Compound; Space group; System; Theory; Remark; γ_surf [J/m^2]
Mg2CoH5; I4mm; (101) surface, no spin; DFT (r2SCAN); -; 0.61
Ga4Co2Mn; P4/mmm; (111) surface plane; DFT (r2SCAN); -; 1.50
Sr3SiO5; I4/mcm; (301) surface plane; DFT (r2SCAN); may be polar; 1.17
D019 Mn3Ga; P63/mmc; (20-21) surface; DFT (r2SCAN); -; 1.47
TaMgLaCaO6; Pc; (111) surface plane; DFT (r2SCAN); -; 1.42
Li3TmNi8; R3m; (10-14) surface, no spin; DFT (r2SCAN); -; 1.81
LiMgSbO4; P4122; (001) surface; r²SCAN+rVV10; may be polar; 1.57
MnCo6Al5; Cmmm; (110) surface; DFT (r2SCAN); -; 2.53
WZrO4; P-1; (1-11) surface plane; DFT (r2SCAN); -; 1.31
InScTe3; C2/m; (20-1) surface plane; DFT (r2SCAN); -; 0.12
Y4SbTe3; I4/mmm; (100) surface plane; r²SCAN+rVV10; -; 0.58
Rb2Te2; P-62m; (10-11) surface plane; r²SCAN+rVV10; -; 0.26
Zn4NiZr; Pmma; (210) surface plane, spin polarisation off; DFT (r2SCAN); -; 1.65
monazite TbPO4; -; (001) surface plane; DFT (r2SCAN); -; 0.77
RuLa2; Pnma; (110) surface plane; DFT (r2SCAN); -; 0.80
β-SnB4O7; -; (110) surface plane; DFT (r2SCAN); -; 0.74
antiperovskite AlSc3C; Pm-3m; (310) surface plane; DFT (r2SCAN); -; 1.90
CoMnSi2; P2_1; (10-1) surface plane, spin polarisation off; DFT (PBEsol); -; 2.64
La2BaS4; I-42d; (100) surface plane, alternative termination; DFT (r2SCAN); perhaps lowered by a distortion; 0.71
FeCoBi2O6; P4mm; (101) surface plane; DFT (r2SCAN); -; 0.88
ordered Mg0.4Cd0.6Te0.2S0.8; Cmc2_1; (010) surface plane; DFT (r2SCAN); -; 0.44
Hf2TiN2; C2/m; (20-1) surface; DFT (r2SCAN); -; 1.78
rock-salt PbS; -; (110) surface plane; DFT (r2SCAN); -; 0.30
Ti5TaC6; C2/m; (10-1) surface; DFT (r2SCAN); -; 1.72